Computed values

When Na2PbHgCl6 (R3) (-1.5% uniaxial strain along [1-100]) is calculated with HSEsol+SOC, the calculated direct gap Eg,dir is 3.544 eV.
When BeCd2Zn3Te6 (beryllium cadmium zinc telluride) (P3m1, trigonal) is calculated with DFT (PBEsol), the calculated direct gap Eg,dir is 0.890 eV.